PbCl2-type BaBr2 / HSE06 / calculated electronic band gap: 5.53 eV
Ag8GeS6 (Pna21) / PBEsol (remark: it relaxed far from the starting structure) / calculated electronic band gap: 0.54 eV; vs experimental value: band gap 1.4 eV (single crystal)